Calculated properties

| formula | space group | functional | remark | result |
|---|---|---|---|---|
| CoTiAs | Pnma | HSE06 with spin–orbit coupling | - | undoped carriers of each sign (300 K) 2.3e+20 per cm³; undoped carriers of each sign (600 K) 3.7e+20 per cm³; undoped carriers of each sign (900 K) 5.8e+20 per cm³ |
| PbO2 | Pnma | HSE06 with spin–orbit coupling | - | undoped carriers of each sign (300 K) 1.2e+15 per cm³; undoped carriers of each sign (600 K) 5.4e+17 per cm³; undoped carriers of each sign (900 K) 5.2e+18 per cm³ |
| α-TiNI | Pmmn | r2SCAN with spin–orbit coupling | The undoped crystal's own electrons and holes change the coefficient by 10 μV/K or more up to 10¹⁹ per cm³ at 300 K, up to 10²⁰ at 600 K and up to 10²⁰ at 900 K, and the second set's often at heavier doping and lower temperature too. Those values, of which some even have their sign reversed, hang on the gap, and on giving electrons and holes the same relaxation time. r2SCAN usually makes a gap too narrow. HSE06 gives these bands a gap of 0.47 eV | undoped carriers of each sign (300 K) 5e+18 per cm³; undoped carriers of each sign (600 K) 1.8e+19 per cm³; undoped carriers of each sign (900 K) 4.3e+19 per cm³ |
| ZnBa2SbN | P21/m | HSE06 with spin–orbit coupling | - | undoped carriers of each sign (600 K) 9.1e+15 per cm³; undoped carriers of each sign (900 K) 3.7e+17 per cm³ |
| Pt2ScSi | Cmcm | r2SCAN with spin–orbit coupling | The undoped crystal's own electrons and holes change the coefficient by 10 μV/K or more up to 10²¹ per cm³ at 300 K, up to 10²¹ at 600 K and up to 10²¹ at 900 K, and the second set's often at heavier doping and lower temperature too. Those values hang on the overlap, and on giving electrons and holes the same relaxation time | undoped carriers of each sign (300 K) 5.6e+21 per cm³; undoped carriers of each sign (600 K) 5.6e+21 per cm³; undoped carriers of each sign (900 K) 5.6e+21 per cm³ |
| Cu2HgSnTeS3 | Cm | HSE06 with spin–orbit coupling | - | undoped carriers of each sign (300 K) 1.6e+14 per cm³; undoped carriers of each sign (600 K) 8.7e+16 per cm³; undoped carriers of each sign (900 K) 1.1e+18 per cm³ |
| FeSi-type RuSi | P213 | HSE06 with spin–orbit coupling | - | undoped carriers of each sign (600 K) 1.8e+18 per cm³; undoped carriers of each sign (900 K) 2.5e+19 per cm³ |
| ZrTe3 | P21/m | HSE06 with spin–orbit coupling | - | undoped carriers of each sign (300 K) 1.1e+21 per cm³; undoped carriers of each sign (600 K) 1.1e+21 per cm³; undoped carriers of each sign (900 K) 1.1e+21 per cm³ |
| GaInCu2S4 | I-42m | r2SCAN with spin–orbit coupling | The undoped crystal's own electrons and holes change the coefficient by 10 μV/K or more up to 10¹⁸ per cm³ at 600 K and up to 10¹⁹ at 900 K, and the second set's often at heavier doping and lower temperature too. Those values, of which some even have their sign reversed, hang on the gap, and on giving electrons and holes the same relaxation time. r2SCAN usually makes a gap too narrow. HSE06 gives these bands a gap of 1.42 eV | undoped carriers of each sign (300 K) 1.1e+14 per cm³; undoped carriers of each sign (600 K) 1e+17 per cm³; undoped carriers of each sign (900 K) 1.4e+18 per cm³ |
| La6BO6N3 | Cmcm | r2SCAN with spin–orbit coupling | The undoped crystal's own electrons and holes change the coefficient by 10 μV/K or more up to 10¹⁸ per cm³ at 900 K, and the second set's often at heavier doping and lower temperature too. Those values hang on the gap, and on giving electrons and holes the same relaxation time. r2SCAN usually makes a gap too narrow. HSE06 gives these bands a gap of 2.02 eV | undoped carriers of each sign (900 K) 4.5e+16 per cm³ |
| cubic BAs | F-43m | HSE06 with spin–orbit coupling | - | undoped carriers of each sign (900 K) 1.4e+15 per cm³ |
| LiAsSe2 | Cc | HSE06 with spin–orbit coupling | - | undoped carriers of each sign (600 K) 8.8e+14 per cm³; undoped carriers of each sign (900 K) 9.3e+16 per cm³ |
| PbAgSm | P63mc | hybrid DFT (HSE06) | - | undoped carriers of each sign (300 K) 3e+20 per cm³; undoped carriers of each sign (600 K) 3.2e+20 per cm³; undoped carriers of each sign (900 K) 3.6e+20 per cm³ |
| Bi2Ge3Te6 | R-3m | r2SCAN with spin–orbit coupling | The undoped crystal's own electrons and holes change the coefficient by 10 μV/K or more up to 10¹⁸ per cm³ at 300 K, up to 10²⁰ at 600 K and up to 10²⁰ at 900 K, and the second set's often at heavier doping and lower temperature too. Those values hang on the gap, and on giving electrons and holes the same relaxation time. r2SCAN usually makes a gap too narrow. HSE06 gives these bands a gap of 0.18 eV | undoped carriers of each sign (300 K) 1.1e+18 per cm³; undoped carriers of each sign (600 K) 1.4e+19 per cm³; undoped carriers of each sign (900 K) 4.4e+19 per cm³ |
| CaSrP2 | P-62m | r2SCAN with spin–orbit coupling | The undoped crystal's own electrons and holes change the coefficient by 10 μV/K or more up to 10¹⁹ per cm³ at 900 K, and the second set's often at heavier doping and lower temperature too. Those values hang on the gap, and on giving electrons and holes the same relaxation time. r2SCAN usually makes a gap too narrow. HSE06 gives these bands a gap of 1.11 eV | undoped carriers of each sign (600 K) 6.2e+16 per cm³; undoped carriers of each sign (900 K) 1.5e+18 per cm³ |
| Ag2BiScSe4 | P2/m | r2SCAN with spin–orbit coupling | The undoped crystal's own electrons and holes change the coefficient by 10 μV/K or more up to 10¹⁸ per cm³ at 600 K and up to 10¹⁹ at 900 K, and the second set's often at heavier doping and lower temperature too. Those values hang on the gap, and on giving electrons and holes the same relaxation time. r2SCAN usually makes a gap too narrow. HSE06 gives these bands a gap of 0.70 eV | undoped carriers of each sign (300 K) 4.4e+14 per cm³; undoped carriers of each sign (600 K) 2.1e+17 per cm³; undoped carriers of each sign (900 K) 2.7e+18 per cm³ |
| ErCuPb | P63mc | r2SCAN with spin–orbit coupling | The undoped crystal's own electrons and holes change the coefficient by 10 μV/K or more up to 10²⁰ per cm³ at 300 K, up to 10²¹ at 600 K and up to 10²¹ at 900 K, and the second set's often at heavier doping and lower temperature too. Those values, of which some even have their sign reversed, hang on the overlap, and on giving electrons and holes the same relaxation time. r2SCAN can close a real gap. In the DFT code and without spin-orbit coupling, HSE06 gives these bands no gap | undoped carriers of each sign (300 K) 4.6e+20 per cm³; undoped carriers of each sign (600 K) 4.8e+20 per cm³; undoped carriers of each sign (900 K) 5.4e+20 per cm³ |
| SrTeS2 | C2/c | r2SCAN with spin–orbit coupling | The undoped crystal's own electrons and holes change the coefficient by 10 μV/K or more up to 10¹⁹ per cm³ at 900 K, and the second set's often at heavier doping and lower temperature too. Those values, of which some even have their sign reversed, hang on the gap, and on giving electrons and holes the same relaxation time. r2SCAN usually makes a gap too narrow. HSE06 gives these bands a gap of 1.45 eV | undoped carriers of each sign (600 K) 2.9e+16 per cm³; undoped carriers of each sign (900 K) 1.1e+18 per cm³ |
| Zn2AgBO4 | I-42m | r2SCAN with spin–orbit coupling | The undoped crystal's own electrons and holes change the coefficient by 10 μV/K or more up to 10¹⁹ per cm³ at 900 K, and the second set's often at heavier doping and lower temperature too. Those values hang on the gap, and on giving electrons and holes the same relaxation time. r2SCAN usually makes a gap too narrow. HSE06 gives these bands a gap of 2.09 eV | undoped carriers of each sign (600 K) 1.3e+16 per cm³; undoped carriers of each sign (900 K) 4.7e+17 per cm³ |
| Ag2Te4O11 | P-1 | r2SCAN with spin–orbit coupling | The holes are so heavy that they may hop rather than move in bands, which the calculation assumes | undoped carriers of each sign (900 K) 8.5e+15 per cm³ |
| BeAg2SiTe4 | I-4 | HSE06 with spin–orbit coupling | - | undoped carriers of each sign (900 K) 3.9e+15 per cm³ |
| DyAuPb | F-43m | hybrid DFT (HSE06) | - | undoped carriers of each sign (300 K) 4.6e+18 per cm³; undoped carriers of each sign (600 K) 2.8e+19 per cm³; undoped carriers of each sign (900 K) 6.5e+19 per cm³ |
| CeLi2P2 | P-3m1 | r2SCAN with spin–orbit coupling | The undoped crystal's own electrons and holes change the coefficient by 10 μV/K or more up to 10¹⁸ per cm³ at 600 K and up to 10¹⁹ at 900 K, and the second set's often at heavier doping and lower temperature too. Those values hang on the gap, and on giving electrons and holes the same relaxation time. r2SCAN usually makes a gap too narrow. HSE06 gives these bands a gap of 1.36 eV | undoped carriers of each sign (600 K) 8.9e+17 per cm³; undoped carriers of each sign (900 K) 2.4e+19 per cm³ |
| IrSnS | P21/c | r2SCAN with spin–orbit coupling | The undoped crystal's own electrons and holes change the coefficient by 10 μV/K or more up to 10¹⁹ per cm³ at 600 K and up to 10¹⁹ at 900 K, and the second set's often at heavier doping and lower temperature too. Those values hang on the gap, and on giving electrons and holes the same relaxation time. r2SCAN usually makes a gap too narrow. HSE06 gives these bands a gap of 0.70 eV | undoped carriers of each sign (300 K) 3e+16 per cm³; undoped carriers of each sign (600 K) 2.4e+18 per cm³; undoped carriers of each sign (900 K) 1.5e+19 per cm³ |
| GaCuTeSe | R3m | HSE06 with spin–orbit coupling | - | undoped carriers of each sign (300 K) 1.1e+20 per cm³; undoped carriers of each sign (600 K) 1.9e+20 per cm³; undoped carriers of each sign (900 K) 3e+20 per cm³ |
| stannite SnBeCu2S4 | - | HSE06 with spin–orbit coupling | - | undoped carriers of each sign (600 K) 5.2e+14 per cm³; undoped carriers of each sign (900 K) 5.5e+16 per cm³ |
| Bi2CaO5 | Cmcm | r2SCAN with spin–orbit coupling | The undoped crystal's own electrons and holes change the coefficient by 10 μV/K or more up to 10²¹ per cm³ at 300 K, up to 10²¹ at 600 K and up to 10²¹ at 900 K, and the second set's often at heavier doping and lower temperature too. Those values, of which some even have their sign reversed, hang on the overlap, and on giving electrons and holes the same relaxation time. r2SCAN can close a real gap. HSE06 gives these bands no gap | undoped carriers of each sign (300 K) 4.3e+21 per cm³; undoped carriers of each sign (600 K) 4.3e+21 per cm³; undoped carriers of each sign (900 K) 4.3e+21 per cm³ |
| InSe3 | P1 | r2SCAN with spin–orbit coupling | The undoped crystal's own electrons and holes change the coefficient by 10 μV/K or more up to 10¹⁹ per cm³ at 900 K, and the second set's often at heavier doping and lower temperature too. Those values, of which some even have their sign reversed, hang on the gap, and on giving electrons and holes the same relaxation time. r2SCAN usually makes a gap too narrow. HSE06 gives these bands a gap of 1.37 eV | undoped carriers of each sign (600 K) 1.9e+16 per cm³; undoped carriers of each sign (900 K) 6.5e+17 per cm³ |
| AlAuTe2 | Ibam | r2SCAN with spin–orbit coupling | - | undoped carriers of each sign (600 K) 7.6e+14 per cm³; undoped carriers of each sign (900 K) 4.3e+16 per cm³ |
| VCu3Te3Se | R3m | HSE06 with spin–orbit coupling | - | undoped carriers of each sign (600 K) 4.7e+15 per cm³; undoped carriers of each sign (900 K) 3.1e+17 per cm³ |
| AgSbS | Pnma | HSE06 with spin–orbit coupling | - | undoped carriers of each sign (600 K) 6.4e+16 per cm³; undoped carriers of each sign (900 K) 1.3e+18 per cm³ |
| HgInPSe | R3m | r2SCAN with spin–orbit coupling | The undoped crystal's own electrons and holes change the coefficient by 10 μV/K or more up to 10¹⁸ per cm³ at 300 K, up to 10¹⁹ at 600 K and up to 10¹⁹ at 900 K, and the second set's often at heavier doping and lower temperature too. Those values, of which some even have their sign reversed, hang on the gap, and on giving electrons and holes the same relaxation time. r2SCAN usually makes a gap too narrow. HSE06 gives these bands a gap of 0.55 eV | undoped carriers of each sign (300 K) 3e+16 per cm³; undoped carriers of each sign (600 K) 7e+17 per cm³; undoped carriers of each sign (900 K) 2.9e+18 per cm³ |